First-principles data

Formula, Space group, System, Method, Remark, Result
PtNiGe2 (platinum nickel germanide), P2_1/c, [001] axis strained uniaxially by -2.4%, CHGNet 0.3.0 (machine-learned potential), -, E_strain 2.222 meV per atom; stress along the uniaxial loading direction (positive for tension) -1.748 GPa
Sn5Bi, R-3m, -, DFT (PBE), -, formation energy from the elements 0.1 eV per atom
C5 Ge1 Si4, P3m1, -, DFT (PBE), -, "calculated direct gap Eg,dir 2.851 eV"
Ge1 Si9, Cm, -, GFN1-xTB (tight binding), doubtful, electron effective mass 0.37 m₀
Mo1 S1 Se1, C2/m, "biaxial ε∥ = +1%, (100) plane", r2SCAN+D3(BJ), -, mh* (harmonic average over directions) 0.779 m₀; E_strain 2.808 meV per atom; mean in-plane normal stress in the tension-positive convention 2.462 GPa
Ti6InAlC2, P4/mmm, -, PET-OMAD-S (machine-learned potential), -, lowest ω_opt(Γ) (< 0 if imaginary) 130.0 cm-1
Al8 S3 Se3 Te2, Cm, "biaxial ε∥ = -1.5%, (100) plane", rev-vdW-DF2, -, volume 25 Å³ per atom
YAl2N3 (yttrium aluminum nitride), Immm, -, DFT-LDA, -, "calculated direct gap Eg,dir 1.963 eV"
ZrAlN2 (zirconium aluminum nitride), P-3m1, -, optB86b-vdW, -, mean density of states in a window of roughly ±0.2 eV centred on EF 0.250 states/eV per atom
NbSiC2, P3m1, -, PET-OMat-S (machine-learned potential), without LO-TO splitting, highest-frequency Γ mode without LO–TO splitting 702 cm-1
HgZnTe2 (mercury zinc telluride), R3m, -, Stillinger-Weber (force field), -, B0 48 GPa
HfMo2N3 (hafnium molybdenum nitride), C2/m, "under biaxial strain of +2.4% in the (010) plane, other dimensions fixed", DFT (PBEsol), -, average nearest-neighbor distance ⟨dNN⟩ 2.210 Å; smallest first-neighbour distance of molybdenum 2.193 Å; maximum distance from Mo to its first-shell neighbors 2.275 Å